First-principles data

| formula | symmetry | case | method | remark | result |
|---|---|---|---|---|---|
| diamond (C) | - | complex formed by a substitutional Be atom and a H interstitial, charge-state-specific ground-state geometry | DD-r2SCAN | - | lowest principal value of the elastic dipole (positive if it expands the crystal) (charge -1, Fermi level at the valence band top) 12.0 eV; middle principal value of the elastic dipole (positive if it expands the crystal) (charge -1, Fermi level at the valence band top) 18.7 eV; highest principal value of the elastic dipole (positive if it expands the crystal) (charge -1, Fermi level at the valence band top) 21.3 eV |
| amorphous gallium-zinc oxide (5:1 Ga:Zn) | - | Ga atom (neighbours O at 1.83, 1.83, 1.85 and 1.86 Å; nearest metal Ga at 3.01 Å; 4.53 Å from the defect) at an O vacancy holding one H (charge 0; as H on metal; the missing O was bonded to 3 Ga; nearest metals Ga at 1.6 Å, Ga at 1.7 Å, Ga at 2.3 Å, Ga at 3.3 Å and Ga at 3.4 Å) | HSE06 on r2SCAN geometries | not checked against measurements; a learned potential made the glass; this method's Ga and In couplings were 30 to 70% too small in two measured radicals; the isotropic part lacks core polarization; this form is never the stable one in HSE06 | isotropic ⁶⁹Ga hyperfine coupling 32.8 MHz; principal ⁶⁹Ga hyperfine value (smallest in size) 31.4 MHz; principal ⁶⁹Ga hyperfine value (middle in size) 31.6 MHz; principal ⁶⁹Ga hyperfine value (largest in size) 35.4 MHz |
| cubic Si | Fd-3m, no. 227 | Zr interstitial at the 90° Shockley partial dislocation, Burgers vector 1/6⟨112⟩, line along ⟨110⟩, glide plane (111), core structure: glide set, with the double-period reconstruction, one defect per 15.4 Å of line | r2SCAN | not checked against measurements | transition level above the bulk valence band (+1/0, at the core) 0.37 eV; transition level above the bulk valence band (+1/0, in the bulk) 0.64 eV; transition level above the bulk valence band (0/-1, in the bulk) 0.70 eV |
| hydroxylated Al2O3(0001) of the α phase, with 15.3 bridging OH groups per nm² | - | reaction O-GaEt2* + H2O → O-GaEt(OH)* + C2H6 (co-reactant's ligand exchange; following O-H* + GaEt3 → O-GaEt2* + C2H6; the grafted Ga is bonded to one O and one OH of the surface), 1.37 nm² supercell | r2SCAN+rVV10 | not checked against measurements | reaction energy (from the separated reactants to the separated products) -1.19 eV; reaction energy (from the separated reactants to the adsorbed products, before desorption) -1.44 eV; desorption energy of the gaseous product 0.25 eV |
| polar o-ZrO2 with 6.25% of the cations replaced by Er and 1.56% of the O sites left vacant as compensation | - | coherent with the (111) plane of the polar phase at 0% biaxial strain, in its own most stable orientation, one SQS supercell (Zr30Er2O63) | r2SCAN+rVV10 | - | mean Bader charge of Er 2.20 e; mean Bader charge of Zr 2.69 e; mean Bader charge of O -1.35 e |
| amorphous Si3N4 with 4.3 F and 4.3 NH per nm² | - | etch step (*N)2(*NH)SiF + HF(g) + HF(g) → (*N)(*NH)SiF2 + *NH + HF(g) (HF breaking the Si-N back bond (to *N), with a second HF as the proton's relay), at the Si that starts bonded to F at 1.59, N at 1.69, N at 1.80 and N at 1.84 Å, whose 1.80 Å bond breaks, 1.16 nm² cell | r2SCAN+rVV10 | one patch of a glass that a learned potential made; one site of one small amorphous model; the surface is metastable, as it has a lower form | Si-F distance at the transition state (a bond that the reaction forms) 2.23 Å; F-H distance at the transition state (a bond that the reaction forms) 1.15 Å; N-H distance at the transition state (a bond that the reaction forms) 1.15 Å; F-H distance at the transition state (a bond that the reaction breaks, shorter of two) 1.12 Å; F-H distance at the transition state (a bond that the reaction breaks, longer of two) 1.35 Å; Si-N distance at the transition state (a bond that the reaction breaks) 2.00 Å |
| NbAl3 | I4/mmm | interstitial Cl, under 1 bar of Cl2, if no compound forms | r2SCAN | not checked against measurements | log10 of the solubility in Cl atoms per host atom (100 °C) -74.7; log10 of the solubility in Cl atoms per host atom (400 °C) -43.2; log10 of the solubility in Cl atoms per host atom (800 °C) -28.6 |
| rutile (TiO2) | - | complex formed by Mg replacing Ti and Mg replacing Ti, charge -1, spin 1/2, about C1 symmetry, nucleus: O with 1 O at 1.32 Å, 1 Mg at 2.07 Å and 1 Ti at 2.16 Å, with the most spin | r2SCAN on HSE06 geometries | this charge is never the stable one | net spin on the atom (in its Voronoi cell) 0.451 electrons |